Calculated properties

Sn$_{4}$As$_{3}$S (#65) by SG4 → density of states within about 0.4 eV of the Fermi level 0.431 states/eV per atom
RhRu$_{4}$Sc$_{5}$ (#123) by r2SCAN+SOC → density of states within about 0.4 eV of the Fermi level 0.727 states/eV per atom
InPd$_{2}$Ca$_{2}$ (#15) by r2SCAN+SOC → density of states within about 0.4 eV of the Fermi level 0.398 states/eV per atom
InCuAg$_{4}$ (#8), neutral $\mathrm{Cu_{Ag}}$ center (next to 8 Ag and 4 In), 36-atom cell by DFT (PBEsol) → density of states within about 0.4 eV of the Fermi level 0.288 states/eV per atom
Ti$_{2}$Zr$_{3}$N$_{5}$ (#139), neutral $\mathrm{Ti_{Zr}}$ center (site 2 of 2), 50-atom cell by HISS → density of states within about 0.4 eV of the Fermi level 0.329 states/eV per atom
Y$_{4}$As$_{3}$Sb (#65), $\mathrm{Se_{As}}$ center (site 1 of 2), 1 in 12 by HSE12s → density of states within about 0.4 eV of the Fermi level 0.104 states/eV per atom
Ga$_{2}$ScLa (#123) by OFR2 → density of states within about 0.4 eV of the Fermi level 0.628 states/eV per atom
PdPt3In4 (Im-3m) by DFT (PBEsol) → density of states within about 0.4 eV of the Fermi level 0.357 states/eV per atom, highest zone-centre vibration of the computed cell 169.9 cm⁻¹, energy of mixing from PdIn and PtIn in the Pm-3m structure -5.253 meV/atom
Ga$_{2}$Co$_{2}$Ge (#164) by r2SCAN meta-GGA → density of states within about 0.4 eV of the Fermi level 0.613 states/eV per atom
Zr$_{2}$Hf$_{3}$C$_{3}$N$_{2}$ (#1) by HSE06 hybrid DFT → density of states within about 0.4 eV of the Fermi level 0.183 states/eV per atom
CuRh$_{3}$ (#12) by optPBE-vdW → density of states within about 0.4 eV of the Fermi level 1.462 states/eV per atom
Au$_{4}$PdIr$_{3}$La$_{8}$ (#166), neutral $\mathrm{Pd_{Au}}$ center (site 1 of 2), 32-atom cell by r2SCAN meta-GGA → density of states within about 0.4 eV of the Fermi level 0.552 states/eV per atom
Zn$_{4}$Pt$_{2}$Rh (#139), neutral $\mathrm{V_{Zn}}$ center, 28-atom cell by r2SCAN+D3(BJ) → density of states within about 0.4 eV of the Fermi level 0.265 states/eV per atom
A15 trimolybdenum silicide, $\mathrm{Fe_{Si}}$ center, 1 in 8 by r2SCAN+rVV10 → density of states within about 0.4 eV of the Fermi level 0.492 states/eV per atom, spin polarisation near the Fermi level -8.12 %, net spin moment of the cell 3.204 μB, largest spin moment on one atom 2.911 μB
Y$_{8}$GeSe$_{3}$S$_{3}$ (#166), neutral $\mathrm{V_{Y}}$ center (5-fold site), 30-atom cell by r2SCAN+D3(BJ)-ATM+SOC → density of states within about 0.4 eV of the Fermi level 0.393 states/eV per atom
Al$_{6}$Co$_{5}$Ir (#12) by r2SCAN meta-GGA → density of states within about 0.4 eV of the Fermi level 0.431 states/eV per atom
L12 GaFe$_{3}$ (#221), $\mathrm{Ru_{Fe}}$ center, 1 in 24 by EV93 → density of states within about 0.4 eV of the Fermi level 0.568 states/eV per atom, spin polarisation near the Fermi level -26.15 %, net spin moment of the cell 55.23 μB, largest spin moment on one atom 2.475 μB
V4Cr3Ru (Pmmm) by HSE06 hybrid DFT → density of states within about 0.4 eV of the Fermi level 0.512 states/eV per atom
BiZnCu (#216) by PBEsol+SOC → density of states within about 0.4 eV of the Fermi level 0.317 states/eV per atom
copper monoxide (#131), $\mathrm{Pb_{Cu}}$ center, 25% Pb by r2SCAN+SOC → density of states within about 0.4 eV of the Fermi level 0.415 states/eV per atom
SnTiSSe$_{3}$ (#8) by optB88-vdW (remark: doubtful) → density of states within about 0.4 eV of the Fermi level 0.326 states/eV per atom
ZnTi$_{3}$O (#63), neutral $\mathrm{V_{Ti}}$ center (site 2 of 2), 30-atom cell by DFT-LDA → density of states within about 0.4 eV of the Fermi level 0.803 states/eV per atom
Al$_{3}$CuY$_{2}$ (#156), $\mathrm{Ag_{Cu}}$ center, 1 in 4 by OFR2 → density of states within about 0.4 eV of the Fermi level 0.480 states/eV per atom
Mo$_{4}$Ti$_{4}$C$_{3}$N$_{5}$ (#156), $\mathrm{W_{Mo}}$ center (site 2 of 4), 25% W by HSE12s → density of states within about 0.4 eV of the Fermi level 0.372 states/eV per atom